Calculated properties

Formula, Symmetry, System, Functional, Remark, Isotropic ²⁷Al HFCC [MHz], ²⁷Al anisotropic hyperfine constant b (A∥ = a + 2b) [MHz]
aluminium nitride (AlN), -, "complex formed by a scandium atom occupying an aluminum lattice site and a beryllium atom occupying an aluminum lattice site, charge 0, spin 1/2, about C1 symmetry, nucleus: Al with 4 N at 1.87 to 1.90 Å, 1.88 Å from the atom with the most spin, the lower in isotropic coupling's size of 2 such", HSE06, the isotropic part lacks core polarization, -27.6, 1.08
alpha-aluminium oxide, #167, "complex formed by a zirconium atom occupying an aluminum lattice site and a nitrogen atom occupying an oxygen lattice site, charge -1, spin 1/2, about C1 symmetry, nucleus: Al with 6 O at 1.84 to 2.00 Å, 3.47 Å from the atom with the most spin", HSE06, the isotropic part lacks core polarization, 25.3, 1.37